BiSbSeTe2 (R3m, rhombohedral) by PET-OMat-S+D3(BJ) (machine-learned potential) (remark: without LO-TO splitting) -> ω_max(Γ) 171 cm^-1